Simulation summary

compound, space group, functional, bulk modulus [GPa]
TiCo2Ni3Al4, P4mm, PET-OMat-S (machine-learned potential), 163
BaNiSi, "P4/nmm, No. 129", DFT (PBEsol), 23
Ta2Ti3WMo10, "Pmmm, No. 47", EAM (force field), 226
Ca2Cu2Si, C2/c, DFT (PBEsol), 63
Rb2TcCl2Br4, I4/mmm, DFT (PBEsol), 15
Ag3GeTe4, "Pmn21, No. 31", PET-OMAD-S (machine-learned potential), 45
Rh5Pt3, "P4/mmm, No. 123", DFT (PBEsol), 293
SnTaO3, "C2, No. 5", DFT (PBEsol), 65
Mg2Sc3Hf, "P4/mmm, No. 123", PET-MAD-S 1.6 (machine-learned potential), 53
Nb3CN2, "P21, No. 4", MACE-MPA-0 (machine-learned potential), 333
Hf4Ta3NbN4, "I4mm, No. 107", DFT (PBEsol), 235
Fe3Pt4Ni2, "C2/m, No. 12", SevenNet-0 (machine-learned potential), 197
Ta5Mo2, I4/mmm, DFT (PBEsol), 226
Hf2Zr4Si3, Amm2, hybrid DFT (HSE06), 140
Zr2Nb2CN, P4mm, HSE12+SOC, 205
Ta3Mo5, "I4mm, No. 107", DFT (PBEsol), 254
Sr4Zn2As2BiSb, "Cm, No. 8", PET-OMat-S+D3(BJ) (machine-learned potential), 37
LaYCu2S2Te2, "Pc, No. 7", DFT (PBEsol), 71
Rh3Co7, P-6m2, PET-OMat-S (machine-learned potential), 182
HgAlGaTe2Se2, "P1, No. 1", DFT (PBEsol), 32
V6WO12, "R-3, No. 148", PET-OMat-S (machine-learned potential), 181
ordered ZnS0.5Se0.5, "I-42d, No. 122", MACE-MPA-0 (machine-learned potential), 63
PtNb2S4Se2, C2/m, rVV10, 44
Ba4Sr8Mg3In, "I4mm, No. 107", PET-OMat-S (machine-learned potential), 13
SrMg6AlIn, "P4mm, No. 99", MACE-MPA-0 (machine-learned potential), 36
TiVW, "P4/nmm, No. 129", PET-OMAD-S (machine-learned potential), 157
Y3TaO7, "C2221, No. 20", DFT (PBEsol), 146
ordered MgTe0.5S0.5, "Cm, No. 8", DFT (r2SCAN), 46
NaCd2InS4, "I-42m, No. 121", PET-OMAD-S (machine-learned potential), 48
Sr2CaIn2As4, "C2/m, No. 12", MACE-MPA-0 (machine-learned potential), 36
Ca4Cd3Ag, Im-3m, DFT (PBEsol), 37
ordered Ba0.5Sr0.5Si2, "P2/m, No. 10", DFT (PBEsol), 58